DFT results

RbIn2As2 [C2/m] | r2SCAN | smallest principal value of the phonon-limited resistivity tensor at room temperature: 30.17 μΩ-cm
CaTiPd6 [P4/mmm] | r2SCAN | smallest principal value of the phonon-limited resistivity tensor at room temperature: 21.07 μΩ-cm
CaCu2Al3 [P6/mmm] | PBEsol | smallest principal value of the phonon-limited resistivity tensor at room temperature: 7.44 μΩ-cm | ratio of the largest to the smallest principal resistivity: 1.39 | electron-phonon resistivity at 77 K in the Ziman approximation: 1.27 μΩ-cm | temperature coefficient of resistivity (TCR) due to electron-phonon scattering at room temperature: 0.378 % per K | Drude relaxation time at room temperature: 17.8 fs | ħω_p (PBEsol): 5.47 eV
Zr2TcIn [Fm-3m], spin-orbit: if heavy | r2SCAN | smallest principal value of the phonon-limited resistivity tensor at room temperature: 71.90 μΩ-cm | ratio of the largest to the smallest principal resistivity: 1.00 | Ziman resistivity ρ_e-ph at T = 77 K (r²SCAN plus SOC correction, if any): 12.94 μΩ-cm | relative increase in electron-phonon resistivity with temperature at room temperature in r²SCAN (spin-orbit correction included, if any): 0.353 % per K | τ_Drude (300 K, r2SCAN, SOC-corrected where applicable): 8.6 fs | r²SCAN intraband plasma frequency with spin-orbit coupling correction, if any: 2.82 eV
C14 Laves phase Li2Ca [P6_3/mmc], spin-orbit: if heavy | r2SCAN | smallest principal value of the phonon-limited resistivity tensor at room temperature: 8.10 μΩ-cm | ratio of the largest to the smallest principal resistivity: 1.42 | Ziman resistivity ρ_e-ph at T = 77 K (r²SCAN plus SOC correction, if any): 1.17 μΩ-cm | relative increase in electron-phonon resistivity with temperature at room temperature in r²SCAN (spin-orbit correction included, if any): 0.376 % per K | τ_Drude (300 K, r2SCAN, SOC-corrected where applicable): 22.1 fs | r²SCAN intraband plasma frequency with spin-orbit coupling correction, if any: 4.97 eV
Co7ZnN2 [Fm-3m] | PBEsol | smallest principal value of the phonon-limited resistivity tensor at room temperature: 36.68 μΩ-cm | mean current spin polarization ⟨P⟩ (e-ph scattering only): 28 % | absolute value of the average spin polarisation of the phonon-limited current: 28 % | maximum current spin polarization in any direction (electron–phonon scattering only): 28 %
Li3Mg8Ag [C2/m] | r2SCAN | smallest principal value of the phonon-limited resistivity tensor at room temperature: 5.42 μΩ-cm
LuCuAs2 [P4/nmm] | PBEsol | smallest principal value of the phonon-limited resistivity tensor at room temperature: 12.56 μΩ-cm | ratio of the largest to the smallest principal resistivity: 6.54 | electron-phonon resistivity at 77 K in the Ziman approximation: 2.82 μΩ-cm | temperature coefficient of resistivity (TCR) due to electron-phonon scattering at room temperature: 0.358 % per K | Drude relaxation time at room temperature: 9.5 fs | ħω_p (PBEsol): 5.43 eV